Simulation summary

Formula  Symmetry  System  Method  Result
CuSc2  I4/mcm  -  r²SCAN  formation energy -0.12 eV per atom
Cd7In2Te10  C2  -  r2SCAN+rVV10  smallest principal value of the conduction-band effective mass tensor 0.12 m₀; m*e along the heaviest axis 0.15 m₀; m*_DOS,e 0.12 m₀; splitting between the lowest and next conduction bands at the conduction band minimum 0.35 eV; smallest splitting between the lowest and next conduction bands near the conduction band minimum 0.27 eV; magnitude of the exchange splitting of the conduction band edge 0.00 eV
KYAs2O7  C2  -  HSE06  calculated Eg (direct) 5.93 eV
zircon-type tantalum borate  -  temperature: 300  r²SCAN  maximum directional lattice thermal conductivity at 300 K from the Boltzmann transport equation with r2SCAN 51.87 W/m·K; minimum over directions of the lattice thermal conductivity κl at 300 K from r2SCAN Boltzmann transport 42.99 W/m·K; anisotropy factor κ_lat(max)/κ_lat(min) at T = 300 K from the BTE with the r2SCAN meta-GGA 1.21; Tr(κL)/3 of the isotopically pure material at 300 K (BTE, r2SCAN functional) 46.11 W/m·K; average relative linewidth ⟨Γ/ω⟩ at 300 K from the r2SCAN phonon Boltzmann equation 0.6 %; relative coherence contribution to the lattice thermal conductivity at 300 K (BTE, r2SCAN) 1 %
Tc2RuC  P-3m1  -  anisotropic Eliashberg theory in r2SCAN  r2SCAN superconducting critical temperature from the anisotropic Eliashberg equations 2.4 K
PbSnSr4  P21/m  -  r2SCAN+rVV10  electron band mass 0.25 m₀
zirconium germanate (ZrGeO4)  Cmmm  -  r²SCAN  net magnetic moment μ 0.00 μB per atom
AlLiLu2  Fm-3m  -  r²SCAN  theoretical density 7.15 g cm⁻³; ΔE vs. competing phases 27 meV atom⁻¹; cohesive energy Ec 3.67 eV per atom; DOS(EF) 0.59 per eV per atom